Calculations on an O atom (neighbours Zn at 1.93 Å (which has 4 O), Zn at 1.99 Å (4 O), Zn at 2.00 Å (4 O), In at 2.14 Å (5 O); 2.71 Å from the defect) at interstitial H (charge -1; as H on metal; nearest metals Zn at 1.8 Å, In at 1.9 Å, Zn at 3.0 Å, Zn at 3.1 Å and In at 3.2 Å) in amorphous mixed oxide of indium, gallium and zinc in the atomic proportions 4:2:3 with r2SCAN ΔSCF (remark: not checked against measurements; a learned potential made the glass; usually not the lowest form at this charge; without the cell's charged background, about 0.2 eV higher per unit of positive charge) yield an O 1s binding energy relative to the average for oxygen in the defect-free film of -0.02 eV. With ωB97M(2) with measured sublimation enthalpies and rev-vdW-DF2's formation energy of the solid, we obtain for the net deposition reaction NbBr5 (g) + 9⁄2 SiH3CH3 (g) -> NbSi2 (s) + 5⁄2 SiBr2 (g) + 27⁄4 H2 (g) + 9⁄2 CH3 (g) (remark: the same calculation in ωB97M-V missed its lab check) a ΔrH(298 K) of 10.36 eV. With PBEsol, we obtain for Mo-site In impurity at the mixed dislocation (b = 1/2⟨111⟩, character angle 71°) in Mo (space group Im-3m) (Burgers vector 1/2⟨111⟩, line along ⟨111⟩, glide plane (110), one defect per 8.1 Å of line) (remark: the same calculation in r2SCAN missed its lab check in other metals) a segregation energy to the dislocation, sign chosen so that positive means attraction of 0.87 eV. Calculations on the third intermediate in the aqueous cleavage of the Ge-O bond of GeCl(OH)2-OGeH3 (a cluster model of GeO2) by F⁻ (3 further explicit waters, etchant at 1 mol/L, associative path; at this point: adduct) with B3LYP-D4/C-PCM yield an interatomic distance r(Ge-O) for the bond to the departing group of 2.056 Å, an interatomic distance between Ge and F in the new bond of 1.854 Å and an angle between the newly bound group and the leaving group at the reaction center of 175 degrees. With r2SCAN+rVV10, we obtain for B_i in molybdenite (MoS2) (space group P6_3/mmc) (remark: this charge state isn't settled) a Bader charge of the B atom in charge state -3 of 0.25 e. Calculations on a freestanding (111)-oriented HfO2 thin film 8 cation layers thick, cut from the ferroelectric orthorhombic Pca2_1 phase (polar axis c, with 4 H2O taken up on each face per 45 Å² cell) with r2SCAN+rVV10 (remark: not checked against measurements; includes the effect of the field from its faces' net charge) yield a half the slab's total excess 2D stress along the 7.11 Å lattice vector (tensile positive) of -1.82 N/m, a surface excess stress per side of the slab, at right angles to the 7.11 Å cell axis (negative if compressive) of -0.82 N/m and a magnitude of the excess shear force per unit length per face along the 7.11 Å cell edge of 0.55 N/m. With HSE06-D3(BJ)//r2SCAN+rVV10, we obtain for the reaction OH* + benzotriazole → C6H4N3* + H2O on amorphous SiO2 with 4.1 OH per nm² (1.45 nm² cell) (remark: r2SCAN+rVV10 missed its lab check on barriers; one patch of a glass that a learned potential made; the slab has a lower form) a transition-state energy relative to the adsorbed state of 1.45 eV and a transition-state energy relative to the separated reactants of -0.10 eV. Calculations on the etch step (*Si)2(*SiH)Si(OH) + H2O(g) + H2O(g) → (*Si)(*SiH)Si(OH)2 + *SiH + H2O(g) (H2O breaking the Si-Si back bond, with a second H2O as the proton's relay) on silicon (100)-(2×1) with a single hydrogen on each dimer atom (1.18 nm² cell) with ωB97M-V//r2SCAN+rVV10 with a CCSD(T) cluster correction (remark: r2SCAN+rVV10 missed its lab check on barriers) yield an intrinsic barrier from the adsorbed state of 2.00 eV, a transition-state energy relative to the separated reactants of 1.10 eV and a reverse barrier from the adsorbed products of 1.82 eV. With transition-state theory on optB88-vdW//r2SCAN+rVV10 (no better than guessing on published processes), we obtain for the initial uptake of MoCl5 after the inhibitor imidazole (100 Pa; a layer with a one-molecule gap in each cell wherever it stays) on bare Mo(110) versus amorphous Si3N4 with 4.3 NH2 and 4.3 NH per nm² (precursor at 10 Pa) (remark: r2SCAN+rVV10 missed its lab check on sticking probabilities; first steps on ideal surfaces, not a film's selectivity; one patch of a glass that a learned potential made; the slab has a lower form; this approach missed its lab check on selectivity; uptake on Mo(110) may be too high; uptake on Si3N4 is rough) a base-10 logarithm of the uptake rate on Mo(110) relative to Si3N4 at 250 °C of 0.0, a base-10 logarithm of the uptake rate on Mo(110) relative to Si3N4 at 400 °C of 0.0 and a base-10 logarithm of the uptake rate on Mo(110) relative to Si3N4 at 550 °C of 0.4. Calculations on Cr_Al in Al with PBEsol (remark: this method missed its lab check) yield a formation energy change ΔE_form for a -1.5% hydrostatic change in cell volume of -69 meV, a formation energy change ΔE_form for a +1.5% hydrostatic change in cell volume of 67 meV, a strain-induced change in formation energy, (111) biaxial strain of +2% of 100 meV, a change in defect formation energy at -1% strain under uniaxial stress along [100] of -11 meV and a change in defect formation energy at +1% strain under uniaxial stress along [100] of 16 meV. With r2SCAN, we obtain for an O atom (bonded to 3 In and 1 Ga; to 2 In and 1 Ga without the defect; 3.66 Å from the defect) at interstitial H (charge -1; as a hydroxyl; nearest metals In at 2.4 Å, Zn at 2.5 Å, Ga at 2.6 Å, Zn at 2.9 Å and In at 3.0 Å) in amorphous InGaZnO4 (remark: not checked against measurements; a learned potential made the glass; the structure isn't a minimum in HSE06; it may ionize in a larger cell; metals trap two of the electrons, and in HSE06 such forms are almost never as stable as charge +1; without the cell's charged background, about 0.2 eV higher per unit of positive charge; with the core hole its sign may differ) an O 1s XPS binding energy shift (initial-state approximation) referenced to the mean of all O sites in the defect-free film of 0.48 eV and an initial-state ΔBE(O 1s) vs. the same atom without the defect of 0.78 eV. Calculations on Mo_Al in AlN (in its lowest form at each charge) with r2SCAN (remark: not checked against measurements) yield a lowest principal elastic dipole moment at charge -1 and EF = Ev (positive sign: defect expands the lattice) of 3.8 eV, an intermediate principal value of the force dipole tensor (elastic dipole, positive for dilation of the crystal) in the -1 charge state, EF at the valence band top of 15.7 eV and a most positive principal value of the elastic dipole tensor for charge state -1, Fermi level pinned at the VBM (positive for an expansive defect) of 18.6 eV. Calculations on H(ads) on the Ru (0001) facet (1.7 H atoms/nm², most stable site) with rev-vdW-DF2 yield a smallest of the three hydrogen vibration frequencies in the rigid-lattice approximation of 781 cm-1, a H vibrational frequency (second highest of three modes, frozen lattice) of 792 cm-1 and a wavenumber ν̃ of the highest of three localised hydrogen vibrations in a static lattice of 1101 cm-1. With rev-vdW-DF2//r2SCAN+rVV10, we obtain for the removal of one surface atom as Ni(g) on clean NiAl(110) surface after uptake of 1.1 H atoms/nm² (0.92 nm² cell) (remark: not checked against measurements; an upper bound) an energy of removal at the most favourable site found, using surface ligands where any are needed of 5.81 eV. With ωB97M-V/SMD//B3LYP-D4, we obtain for the first transition state in the aqueous cleavage of the Si-O bond of SiH3-OH by HF2⁻ (3 further explicit waters, etchant at 1 mol/L, associative path; at this point: Si-F forms and 2 H transfers) a Si–O(leaving group) Wiberg bond index of 0.72, an IAO atomic charge at the Si centre of 1.04 e, an IAO partial charge of the leaving oxygen atom of -0.91 e and a forming-bond Si–F Wiberg index of 0.19. With one-shot HSE06 on r2SCAN+rVV10 orbitals and geometries, we obtain for a free-standing (101) film of 6 cation layers cut from tetragonal (P42/nmc) HfO2 (indexed on a 3.6 × 3.6 × 5.2 Å cell, bare, doped with 1 La for Hf and 1 F for O per 45 Å² cell, dopants in the outermost cation layer) (remark: the same calculation in r2SCAN+rVV10 missed its lab check; the doped film is only metastable; the doped film is only metastable with the dopants in the middle) a ΔE_seg referenced to the film's central layers (negative if exothermic) of -2.186 eV per La. With PBE0-D3(BJ), we obtain for the gas-phase reaction TaBr5 + H2O → TaBr4(OH) + HBr (remark: not checked against measurements; the barrier from the reactants' complex may be much higher) a Δ‡H (one step, 298 K, from separated reactants) of 10.3 kJ/mol and an Eyring activation entropy of one step at 298 K and 1 bar, with separated reactants as reference of -142 J/(mol K). Calculations on V_O + 2 F near the a-SiO2/a-InGaZnO4 interface (0.8 Å into the amorphous InGaZnO4 from interface 1) with HISS (remark: one site in one model; a lower structure may be missing; not checked against measurements) yield a total binding energy with respect to 2 isolated F atoms (positive = stable), Fermi level at the middle of the a-InGaZnO4 band gap of 6.49 eV and a total energy gain from adding 2 free F atoms, with the Fermi level at the bottom of the conduction band of amorphous InGaZnO4 of 10.04 eV. Calculations on randomly located silicon vacancy defects (V_Si) in TiSi2 (space group Cmcm) (3.0 per 100 lattice sites, or 5% of the Si sites) with r2SCAN on PBEsol geometries yield a rough proportion of the projected density of states (PDOS) at the Fermi energy due to titanium of 86 % and a rough proportion of the projected density of states (PDOS) at the Fermi energy due to silicon of 14 %. Calculations on one HCl molecule in porous methylated silica glass (SiCOH) containing two CH3 groups per three Si (modeled by Si27C18O45H54) (at one cell's bottleneck, centred 3.18 Å from the nearest atom of the undisturbed glass, closest contact H to H 2.12 Å) with PBE0-D3(BJ) on r2SCAN+rVV10 geometries (remark: not checked against measurements; the glass is a bond-switching model; the top is approximate, as no saddle converged) yield an activation energy of permeability (peak of the lowest-barrier path across the glass, gas-phase reference) of -0.20 eV and a percolation barrier for diffusion through the glass, measured from the deepest site of 0.22 eV. With HSE06 ΔSCF on r2SCAN+rVV10 geometries, we obtain for a surface Al atom (bonded to 3 O, and to Cl of the adsorbate; 0.4 Å above the adsorbate-free surface's top heavy atom) beside reacted BCl3 (split into BCl2 (on Al and O) and Cl (on Al)) on bare α-Al2O3(0001) (coverage 0.73 per nm²) (remark: its lab check passed, but had no case like this; other products may be lower) an aluminum 2p3/2 core-electron binding energy shift (ΔCEBE) from the same level in the substrate of 0.83 eV. Calculations on the reaction I* + H* → HI(g) (recombinative desorption) at the two atoms of one dimer (Ge-I and Ge-H) on H-terminated Si(001)-(2×1) except at the reaction site (2.36 nm² cell) with r2SCAN+rVV10 (remark: not checked against measurements; a structure isn't fully relaxed) yield a reaction energy, final state = products on the surface before desorption of 2.34 eV and a desorption energy of the gaseous product of 0.19 eV. Calculations on an isolated pair of neutral Li and Bi atoms (lowest electronic state found, head-on collision, by centre-of-mass energy) with scalar-relativistic CCSD(T) (remark: not checked against measurements) yield a distance of closest approach r0 at E = 300 eV of 0.573 Å, a distance of closest approach r0 at E = 1000 eV of 0.3696 Å and a distance of closest approach r0 at E = 3000 eV of 0.2299 Å. Calculations on a shorted capacitor of polar (Pca21) HfO2 (001) between O-ended IrO2(100) electrodes (8 cation planes thick, rutile IrO2 strained to fit the film, abrupt single-domain model, polarization counted from cubic fluorite) with r2SCAN+rVV10 (remark: not checked against measurements; the electrode is strained by up to 5.1%; the film became distorted at an interface) yield an out-of-plane electric field E_film (negative if opposed to the polarization P) of -10.9 MV/cm. With rev-vdW-DF2, we obtain for an ordered monolayer of the phosphonic acid C12H27O3P (R-PO(OH)2 → RPO3* + H2, R = dodecyl) on bare Cu(100) (4.51 molecules per nm², 2 per cell) a no. of gauche bonds in tails of 0 per cell, a ⟨N_bonds⟩ (molecule–surface) of 4 per molecule and a bond length ⟨r(O_mol–Cu_surf)⟩ of 1.97 Å. With RPBE ΔSCF on r2SCAN+rVV10 geometries, we obtain for a C atom (in CO; bonded to O, and to Ir of the surface; one of 2 alike) of reacted Mo(CO)6 (split into C4MoO4 (on Ir) and 2 × CO (on Ir)) on pristine Ir(111) (coverage 0.98 per nm²) (remark: its lab check passed, but had no case like this; other products may be lower) a C 1s BE (vs. EF, one-point calibration to experiment) of 285.93 eV. With DD-PBE0 on HSE06 geometries, we obtain for a Mg_Si-H_i pair in 4H-SiC (space group P6_3mc) (4H polytype, charge 0, spin 1/2, on the quasi-cubic site of Si, about C1 symmetry, nucleus: Si with 4 C at 1.85 to 1.89 Å, 1.85 Å from the atom with the most spin, the lower in isotropic coupling's size of 2 such) a local spin population from Voronoi analysis of 0.002 electrons. Calculations on interstitial Cr in ZrO2 (space group P42/nmc) with r2SCAN (remark: this charge state isn't settled) yield a Bader charge of the Cr atom in charge state +6 of 2.13 e, a Bader charge of the Cr atom in charge state +5 of 1.96 e, a Bader charge of the Cr atom in charge state +4 of 1.94 e, a Bader charge of the Cr atom in charge state +3 of 1.75 e, a Bader charge of the Cr atom in charge state +2 of 1.48 e and a Bader charge of the Cr atom in charge state +1 of 1.18 e. With HSE06, we obtain for an O vacancy in a stack of amorphous Al2O3 between Mo(110) electrodes with 6.2 more O per nm² (5.9 Å from the electrode's outer plane at interface 2, in the amorphous Al2O3, at a site bonded to 3 Al, 8.9×10¹³ per cm²) (remark: one site in one model; not checked against measurements) a defect formation energy at the electrode Fermi level, referenced to O2 molecules of 6.47 eV, a scavenging energy for moving this site's O to an interstitial site inside the electrode (negative = favourable) of 5.78 eV and an energy to move O from this site to the nearer interface (negative if favorable) of 2.57 eV. Calculations on a random distribution of O on the C sublattice of TiC (space group Fm-3m) (5.8 per 100 lattice sites, or 12% of the C sites) with PBEsol yield a d_min(O–O) of 2.86 Å, a d_min(O–C) of 2.94 Å, a d_min(O–Ti) of 2.03 Å, a d_min(C–C) of 2.97 Å, a d_min(C–Ti) of 1.96 Å and a d_min(Ti–Ti) of 2.91 Å. With RPBE at r2SCAN's lattice, we obtain for a Ti_Si-H_i pair in beta-Si3N4 (charge +1, C1 symmetry) a H–N bond length at the defect of 1.079 Å and a d(H···N) from the defect H to the closest acceptor it faces of 1.632 Å. With HISS + transition-state theory with a kT/h prefactor, we obtain for a Si dangling bond (backed by two C and one N) near the interface of nitrided SiO2 on 4H-SiC(11-20) (0.6 Å into the 4H-SiC from interface 2, total charge -1, reaction: Si-H + H in a bond of the channel → bare Si + H2) (remark: one path at one site in one model; the bonds that change differ from those named; the same calculation in HSE06 missed its lab check) a log10 of the zero-point-energy-corrected forward reaction frequency in Hz (s⁻¹) at 125 °C of -8.2, a log10 of the zero-point-energy-corrected forward reaction frequency in Hz (s⁻¹) at 400 °C of 0.7, a log10 of the reverse-reaction rate per second with zero-point vibrational energy correction, 125 °C of 4.9 and a log10 of the reverse-reaction rate per second with zero-point vibrational energy correction, 400 °C of 8.4.